Computed values

crystal; case; theory; remark; excess stress per face along the cell's 5.01 Å edge (positive if tensile) [N/m]; excess stress per face perpendicular to the cell's 5.01 Å edge (positive if tensile) [N/m]; magnitude of the shear excess stress per face along the cell's 5.01 Å edge [N/m]
Pca2_1 HfO2 (001) slab in vacuum (5 cation layers); polar axis ∥ c, adsorbate-free, P+ and P− faces refer to the as-cut slab; r2SCAN+rVV10; "not checked against measurements; the film left that phase as it relaxed, and what it became depends on the search"; 0.32; 5.28; 0.91